Computed values

[DFT (r2SCAN)] MgZnO2 (Pmc2₁) with 6.25% Sb substitution for Zn (1.3×10²¹ cm⁻³), ordered alloy, charge-neutral dopants repeated periodically, cell at the pristine-host r2SCAN lattice, dopant site symmetry m (Cs), spin-orbit omitted (remark: not checked against measurements; another form is close in energy, and other methods may prefer it; the mass is rough, as the band is strongly mixed): v_doped/v_undoped (band velocity at the Fermi surface, supercell folding corrected) = 0.77
[TASK on r2SCAN geometries] CdTe (F-43m) with Sb on 3.12% of the Te sites (4.5×10²⁰ cm⁻³), periodic array of neutral dopants, at the undoped r2SCAN+rVV10 lattice, no spin-orbit coupling (remark: not checked against measurements; the mass is rough, as the band is strongly mixed): v_doped/v_undoped (band velocity at the Fermi surface, supercell folding corrected) = 0.98
[DFT (r2SCAN)] Br-doped wurtzite CdSe (P6₃mc) with Br on 1.39% of the Se sites (2.4×10²⁰ cm⁻³), neutral dopants in a periodic supercell, lattice constants fixed at the undoped r2SCAN+rVV10 values, without SOC (remark: not checked against measurements): v_doped/v_undoped (band velocity at the Fermi surface, supercell folding corrected) = 0.99, Bloch character of the unfolded band at the Fermi energy = 99 %, contribution of bromine orbitals to the band on the Fermi surface (FS) = 0.6 %, percentage contribution of the replaced atom to the undoped band at the Fermi level = 0.7 %
[DFT (r2SCAN)] heavily doped InGaZnO4 (R3m) in which 1.4×10²¹ phosphorus atoms per cm³ replace 11.1% of the gallium atoms, crystalline, Ga and Zn in distinct layers, ordered neutral dopants, lattice constants fixed at pristine r2SCAN values, dopant site symmetry m, SOC neglected (remark: not checked against measurements; another form is close in energy, and other methods may prefer it): v_doped/v_undoped (band velocity at the Fermi surface, supercell folding corrected) = 0.99, Bloch character of the unfolded band at the Fermi energy = 94 %, contribution of phosphorus orbitals to the band on the Fermi surface (FS) = 1.7 %, percentage contribution of the replaced atom to the undoped band at the Fermi level = 2.0 %